O-deficient, Gd-doped monoclinic ZrO2 (P21/c), 6.25% of cation sites holding Gd and 1.56% of O sites empty for charge neutrality, in-plane cell vectors of the polar phase's (111) plane scaled by +3% biaxial strain, own orientation of lowest energy, one special quasi-random Zr30Gd2O63 cell; r²SCAN (remark: not checked against measurements; 4f levels left out); calculated band gap (counting any defect levels) 4.21 eV